| formula | space group | method | remark | result | observed |
|---|---|---|---|---|---|
| InSnSe3 | No. 162 | HSE06+D3 | - | computed minimum direct energy gap 1.35 eV; computed energy gap including spin-orbit interaction 0.64 eV; ρ 5.95 g cm⁻³; E_hull (compound itself excluded from the hull) 92 meV per atom | - |
| BaTi4O9 (barium tetratitanate) | No. 59 | HSE06 | - | computed minimum direct energy gap 4.74 eV; ρ 4.53 g cm⁻³; E_hull (compound itself excluded from the hull) 8 meV per atom | density 4.55 g/cm³ (298 K) |
| BaSr2MgSi2O8 | No. 164 | HSE06 | - | computed minimum direct energy gap 6.83 eV; ρ 4.71 g cm⁻³; E_hull (compound itself excluded from the hull) -4 meV per atom | - |
| RbBiCl4 | No. 13 | HSE06 | - | computed minimum direct energy gap 4.83 eV | - |
| InAsO4 (indium arsenate) | No. 63 | HSE06 | - | computed minimum direct energy gap 3.72 eV; computed energy gap including spin-orbit interaction 3.52 eV; ρ 5.30 g cm⁻³; E_hull (compound itself excluded from the hull) -83 meV per atom | - |
| Ag2CdSiSe4 | Pmn21 | HSE06 | - | computed minimum direct energy gap 1.45 eV; computed energy gap including spin-orbit interaction 1.45 eV; ρ 5.38 g cm⁻³; E_hull (compound itself excluded from the hull) -7 meV per atom | - |
| Ca12Bi7AlGe12O48 | No. 148 | r2SCANh | - | computed minimum direct energy gap 4.01 eV; computed energy gap including spin-orbit interaction 3.43 eV; ρ 5.65 g cm⁻³; E_hull (compound itself excluded from the hull) 45 meV per atom | - |
| NaPrTe2 | No. 227 | HSE06 | 4f levels left out | computed minimum direct energy gap 1.63 eV; computed energy gap including spin-orbit interaction 1.34 eV | - |
| Nd3TaO7 | No. 20 | HSE06 | 4f levels left out | computed minimum direct energy gap 5.37 eV; computed energy gap including spin-orbit interaction 5.02 eV | - |
| RbLiCeO3 | No. 63 | HSE06 | - | computed minimum direct energy gap 4.27 eV | - |
| HgCdTe2 | P-4m2 | HSE06 | - | computed minimum direct energy gap 0.72 eV | - |
| Ag2CdS2 | No. 14 | HSE06 | - | computed minimum direct energy gap 1.00 eV | - |
| beta-CsBiS2 | - | HSE06 | - | computed minimum direct energy gap 2.55 eV | band gap 1.43 eV (β, CsSbS2 type) |
| Mg2CdS3 | No. 9 | HSE06 | - | computed minimum direct energy gap 3.64 eV | - |
| Mg2TaN3 | Cmc21 | HSE06 | - | computed minimum direct energy gap 4.32 eV; computed energy gap including spin-orbit interaction 4.13 eV | - |
| BaSr2Sn3O9 | No. 5 | r2SCAN | - | computed minimum direct energy gap 2.28 eV | - |